Computed values

| Formula | Space group | System | Functional | Remark | Result |
|---|---|---|---|---|---|
| trigonal Ga2Al2N3As | P3m1, no. 156 | under 10 GPa pressure | r2SCAN meta-GGA | - | volumetric strain -6.161 % |
| tetragonal CsZn4BiAs2 | P4/mmm, no. 123 | [001] axis strained uniaxially by -1% | r2SCAN meta-GGA | - | ⟨ε⊥⟩ 0.188 % |
| orthorhombic Cu2GeTe3 | Imm2, no. 44 | [001] axis strained uniaxially by -1.5% | r²SCAN+SOC | - | near-Fermi-level density of states (DOS, window half-width ≈ 0.2 eV) 0.148 states/eV per atom; energy relative to the unstrained structure 0.711 meV per atom; uniaxial stress σ (positive in tension) -0.589 GPa |
| BaIn5 | P6/mmm | - | HSE06 hybrid DFT | - | compression modulus 33 GPa |
| monoclinic TeS2 | C2, no. 5 | - | HSE06+D3(BJ) | - | computed lowest direct bandgap 2.301 eV |
| tetragonal Y2Sc2O | P4/mmm, no. 123 | - | HSE06 hybrid DFT | - | near-Fermi-level density of states (DOS, window half-width ≈ 0.2 eV) 0.712 states/eV per atom |
| ZrSnO4 | Cmmm | - | r2SCAN meta-GGA | - | relative energy E_rel (reference: I-4m2 structure) -44.68 meV per atom |
| tetragonal MgGeBi2 | I-42d, no. 122 | - | GGA-PBEsol | - | E_f 0.11 eV atom⁻¹ |
| monoclinic V10AgAu | C2/m, no. 12 | - | HSE06 hybrid DFT | - | volume per atom 13.7 A^3/atom |
| monoclinic BiGaSe2Te | P2_1/m, no. 11 | under 3 GPa pressure | HSE06+D3(BJ) | doubtful: the gap is so narrow that the bands may be crossed or inverted | computed lowest direct bandgap 0.654 eV |
| HgCd2SSe2 | P3m1 | - | GGA-PBEsol | - | volume per atom 21.6 A^3/atom |
| rhombohedral Sr2LaAl9 | R-3m, no. 166 | - | OFR2 | - | computed Eg 0.00 eV |
| monoclinic Ta2NbCN2 | Pm, no. 6 | shear strain of +4.5% between the [100] and [010] directions | GGA-PBEsol | - | near-Fermi-level density of states (DOS, window half-width ≈ 0.2 eV) 0.231 states/eV per atom; energy relative to the unstrained structure 11.10 meV per atom; shear stress 6.882 GPa |
| monoclinic AlGa4NPAs3 | Cm, no. 8 | - | HSE06 hybrid DFT | - | CBM effective mass 0.11 m0 |
| MgCd3Te2S2 | Fmm2 | - | r2SCAN meta-GGA | - | volume per atom 29.4 A^3/atom |
| cubic HgZn3Te4 | P-43m, no. 215 | - | HSE06 hybrid DFT | - | volume per atom 30.5 A^3/atom |